First-principles data

| crystal | functional | remark | segregation energy relative to the most stable site in bulk Rh (negative = favourable) [eV] |
|---|---|---|---|
| diffusion of F along the Σ11 (113)[1$\bar{1}$0] symmetric tilt GB in fcc Rh | GGA-PBEsol | the same calculation in r2SCAN missed its lab check | -0.79 |